rhombohedral Sb10S3 [#166] by r2SCAN+D4 → net magnetic moment μ 0.0 μB/atom
tetragonal CuZr4As [#97] by r2SCAN meta-GGA → net magnetic moment μ 0.0 μB/atom
Ti5Sn3O [P63/mcm] by r2SCAN meta-GGA → net magnetic moment μ 0.0 μB/atom
cubic CdCa3Te4 [#215] by r2SCAN+rVV10 → net magnetic moment μ 0.0 μB/atom